First-principles data

Compound	Symmetry	Theory	R(450 nm) [%]	R(550 nm) [%]	R(633 nm) [%]	R(650 nm) [%]
Ti2CoIr2AuAl2	P-4m2	r2SCAN meta-GGA	48	43	46	47